DFT results

| formula | symmetry | functional | enthalpy of formation [eV per atom] |
|---|---|---|---|
| NiScO2 | No. 12 | DFT (r2SCAN) | -2.52 |
| Zr2SnO5 | No. 14 | r2SCAN+rVV10 | -3.20 |
| Zn3NiTe5 | No. 143 | r2SCAN+rVV10 | -0.40 |
| MgCO3·5H2O | No. 2 | r2SCAN+rVV10 | -1.35 |